DFT results

B3LYP-D4/C-PCM with 12 explicit outer waters gives the dication [Co(NH2OH)3(H2O)3]²⁺ in water (octahedral, quartet, ligand bound by 1 O on N and 2 amine N, protonated at O on N ×2 and amine N; ligand, in any protonation state: hydroxylamine) a mean bond length from Co to the ligand's O on N of 2.063 Å, a dav(Co–N_amine) of 2.155 Å, a mean cobalt–oxygen distance for inner-sphere water ligands of 2.150 Å, a number of H-bonds donated by the solute to the outer waters of 8 and a number of H-bonds accepted by the solute from the outer waters of 4.